Calculated properties

According to r2SCAN meta-GGA, LuYZrTa (Pmm2) ((001)-plane biaxial strain: -1.5%) has a DOS within ~0.2 eV of EF of 1.043 states/eV per atom, a mean Fermi velocity ⟨vF⟩ of 2.582 10⁵ m/s, an E(ε) − E(0) of 5.553 meV per atom and a mean in-plane stress (negative in compression) of -2.106 GPa. According to DFT (PBE), NiZnInAs (P3m1) (lattice parameters set to NiZnInSb values) has a DOS within ~0.2 eV of EF of 0.472 states/eV per atom and a mean Fermi velocity ⟨vF⟩ of 6.014 10⁵ m/s. At the WC level, Ni2InSb (Pmn2_1) (uniaxial strain ε = +0.75% along [010]) shows a DOS within ~0.2 eV of EF of 0.397 states/eV per atom. At the DFT-LDA level, PtCuSn2 (Pnnm) ((001)-plane biaxial strain: -3%) shows a DOS within ~0.2 eV of EF of 0.408 states/eV per atom. At the DFT (PBE) level, CsCl-type LiAu (Pm-3m) shows a DOS within ~0.2 eV of EF of 0.237 states/eV per atom and a mean Fermi velocity ⟨vF⟩ of 9.048 10⁵ m/s. At the SCC-DFTB (tight binding) level, Ag (R-3m) (under an applied pressure of 2 GPa) shows a DOS within ~0.2 eV of EF of 0.345 states/eV per atom and a mean Fermi velocity ⟨vF⟩ of 11.00 10⁵ m/s. According to DFT (PBE), NiAl7 (P-6m2) has a DOS within ~0.2 eV of EF of 0.394 states/eV per atom. According to PBE+D3(BJ), AuAg2Sn3 (Cmmm) has a DOS within ~0.2 eV of EF of 0.387 states/eV per atom.